compound  system  functional  remark  energy of the initial state with respect to a lone neutral passivated site and a free H2O molecule [eV]  ΔETS relative to a lone neutral passivated DB and H2O gas [eV]  final-state energy EFS measured from the neutral passivated site and gas-phase H2O at infinite separation [eV]
a Si dangling bond (backed by three O) near the interface of SiO2 on Si0.75Ge0.25(110) strained to Si  4.3 Å into the amorphous SiO2 from interface 2, total charge 0, reaction: Si-Cl + H2O → Si-OH + HCl  RPBE  one path at one site in one model; an end point may not be fully relaxed; not checked against measurements  0.48  1.69  1.23